## K2SeI4 in No. 139
DD-r2SCANH results
calculated Eg: 3.1 eV